{"formula": "Pb6C5Ge", "sg": "Cm", "xc": "revTPSS", "remark": "doubtful: it includes the strain energy of another functional's geometry", "enthalpy of formation [eV per atom]": 1.32}
{"formula": "Ag2MgPb", "sg": "P63/mmc", "xc": "DFT (LDA)", "DOS near EF (about ±0.2 eV) [states/eV per atom]": 0.283}